Simulation summary

r2SCAN run on ZrSnTe in P4/nmm finished: plasma frequency anisotropy ωp,mid/ωp,max along the principal axes = 1, flat-surface absorptance averaged over the solar spectrum = 52 %, visible light transmittance of a film 200 nm thick = 0.00 %, plasmonic quality factor −ε1/ε2 at 555 nm = 0.00, optical reflectivity at a wavelength of 555 nm = 49 %, ΔR between polarizations at 555 nm = 2 points
r2SCAN+U+rVV10 run on MgTiF6 in R-3 finished: net spin moment = 0.00 μB/atom
Boltzmann equation in r2SCAN, with Ca's mass set to 137.3 run on B₂CaO₆Ti in No. 148, temperature: 300, mass of: Ca, mass: 137.3 finished: r2SCAN Boltzmann-transport lattice thermal conductivity κ_lat at 300 K, averaged over x, y and z, with the mass of one element artificially changed = 7.03 W m-1 K-1, phonon thermal conductivity κph in the highest-κ direction at 300 K, from the Boltzmann equation with r2SCAN and a modified mass for one element = 7.93 W m-1 K-1, lattice thermal conductivity along the least conductive direction at 300 K (BTE, r2SCAN, one element's atomic mass modified) = 5.24 W m-1 K-1, ratio of maximum to minimum directional lattice thermal conductivity at 300 K from the Boltzmann transport equation with r2SCAN and an altered atomic mass for one element = 1.51, mean phonon thermal conductivity of the isotopically pure crystal at 300 K from the Boltzmann transport equation in r2SCAN, with the mass of one element altered = 7.17 W m-1 K-1, mean phonon Γ/ω at 300 K (r2SCAN BTE, atomic mass of one species altered) = 1.67 %
r2SCAN+rVV10 run on AlGeTe in No. 166 finished: E_form = -0.33 eV atom⁻¹
HSE06 run on CaPSn in No. 129 finished: calculated band gap Eg = 0.00 eV
r2SCAN run on SbSc₅Te₅ in No. 12 finished: electrical resistivity at 300 K = 35.8 uOhm cm
r2SCAN run on CdZnTeSe in R3m finished: density ρ = 5.56 g/cm³, decomposition energy (negative if stable) = 33 meV per atom, E_coh = 2.51 eV atom⁻¹
HSEsol run on ordered Mg₀.₅Zn₀.₅S in No. 115 finished: total (electronic + ionic) dielectric constant = 7.3
r2SCAN, intrinsic part, bands filled at 300 K run on HfPtSi in No. 62 finished: SHC for spin along the spin-current direction (r2SCAN) = 122 ħ/e S/cm, spin Hall conductivity σSH from the r2SCAN meta-GGA = 114 ħ/e S/cm
r2SCAN+DMFT at 600 K with J = 1.1 eV and a fixed double counting run on Co₂FeY₂ in No. 71, j: 1.1, double counting: fixed, bands: r2scan, kelvin: 600 finished: change in resistivity ρ on lowering the assumed scattering rate from Γ to Γ/10 = 23 %, paramagnetic-state power factor at 600 K from dynamical mean-field theory = 0.2 μW/(cm K²), paramagnetic DMFT electronic thermal conductivity at 600 K = 12.8 W m-1 K-1
r2SCAN run on BaSiO3 in R-3m finished: incompressibility = 149 GPa
Boltzmann equation in r2SCAN run on stannite Cu2ZnSiTe4 in I-42m finished: fraction of the phonon thermal conductivity carried by interband tunneling at 300 K (r2SCAN BTE) = 1.37 %, anisotropy factor κ_lat(max)/κ_lat(min) at T = 300 K from the BTE with the r2SCAN meta-GGA = 1.26, κ_lat along the lowest-conductivity axis (T = 300 K, BTE, r²SCAN) = 7.31 W m-1 K-1, average phonon broadening relative to mode frequency at 300 K from the BTE with the r2SCAN functional = 1.03 %, direction-averaged lattice contribution to the thermal conductivity at 300 K from Boltzmann transport theory at the r2SCAN level = 8.58 W m-1 K-1, isotropically averaged lattice contribution to the thermal conductivity for a crystallite size of 20 nm at 300 K (DFT, r2SCAN) = 1.99 W m-1 K-1